First-principles data

We ran HSE06 on ordered MgHfAs0.5P1.5 (space group Pm) and found that its density of states N(E) averaged over approximately E_F ± 0.4 eV is 0.101 states/eV per atom and its mixing enthalpy with respect to R-3m MgHfAs2 and R-3m MgHfP2 is 4.010 meV atom⁻¹.

We ran rSCAN on L10 IrMn ([110], [001] shear strain component = +5.4%) and found that its density of states N(E) averaged over approximately E_F ± 0.4 eV is 1.108 states/eV per atom and its highest spin moment of any atom is 3.416 Bohr magnetons.

We ran AM05 on Zr2TaRu6In3 (space group Cmmm) and found that its density of states N(E) averaged over approximately E_F ± 0.4 eV is 0.576 states/eV per atom.

When WSb2 (space group I4/mcm) is calculated with LDA, the density of states N(E) averaged over approximately E_F ± 0.4 eV is 0.662 states/eV per atom.

We ran r2SCAN on Pt8PdAu3 (space group C2/m) and found that its density of states N(E) averaged over approximately E_F ± 0.4 eV is 1.157 states/eV per atom, its Hill shear modulus is 45.67 GPa, its aggregate Young's modulus Y (VRH) is 128.4 GPa, its highest zone-center phonon frequency of the computed cell is 189.5 cm-1, its mixing enthalpy with respect to I4/mmm Pt2Pd and I4/mmm Pt2Au is -2.618 meV atom⁻¹ and its Poisson's ratio (Voigt–Reuss–Hill average) is 0.406.

We ran HISS on Ti3AlN (space group Pm-3m) and found that its density of states N(E) averaged over approximately E_F ± 0.4 eV is 0.625 states/eV per atom and its highest zone-center phonon frequency of the computed cell is 662.0 cm-1.

We ran LDA on Sr8Co3Ru (space group Pm-3m) and found that its density of states N(E) averaged over approximately E_F ± 0.4 eV is 1.846 states/eV per atom, its spin polarization around the Fermi energy is -49.15 % and its highest spin moment of any atom is 0.742 Bohr magnetons.

When YHgGa2Al (space group F222) is calculated with r2SCAN, the density of states N(E) averaged over approximately E_F ± 0.4 eV is 0.346 states/eV per atom and the highest zone-center phonon frequency of the computed cell is 286.3 cm-1.

When Ta8NiSi3 (space group P422) is calculated with r2SCAN, the density of states N(E) averaged over approximately E_F ± 0.4 eV is 0.597 states/eV per atom.

When Ti3SnN2 (space group P63/mmc) is calculated with LDA (VWN), the density of states N(E) averaged over approximately E_F ± 0.4 eV is 0.563 states/eV per atom.

We ran WC on Ta3C2S (space group P63/mmc) (same cell size and shape as Ta3B2S) and found that its density of states N(E) averaged over approximately E_F ± 0.4 eV is 0.452 states/eV per atom.

When Mg2CuAgAl2 (space group C2/m) is calculated with PBEsol, the density of states N(E) averaged over approximately E_F ± 0.4 eV is 0.270 states/eV per atom, the highest zone-center phonon frequency of the computed cell is 419.3 cm-1 and the mixing enthalpy with respect to Imma MgCuAl and Imma MgAgAl is 7.848 meV atom⁻¹.

We ran HSE06+D3(BJ) on V4Se5S3 (space group Cm) (remark: doubtful: the cell isn't fully relaxed) and found that its density of states N(E) averaged over approximately E_F ± 0.4 eV is 0.157 states/eV per atom, its spin polarization around the Fermi energy is 49.90 % and its highest spin moment of any atom is 1.297 Bohr magnetons.

We ran PBEsol on TaVCu6Zn4 (space group I4/mmm) and found that its density of states N(E) averaged over approximately E_F ± 0.4 eV is 0.473 states/eV per atom and its highest zone-center phonon frequency of the computed cell is 278.4 cm-1.

We ran OFR2 on YNi2Si2 (space group I4/mmm) and found that its density of states N(E) averaged over approximately E_F ± 0.4 eV is 0.648 states/eV per atom.

We ran HSE06 on PtGe (space group Imm2) (same cell size and shape as SnGe) and found that its density of states N(E) averaged over approximately E_F ± 0.4 eV is 0.446 states/eV per atom.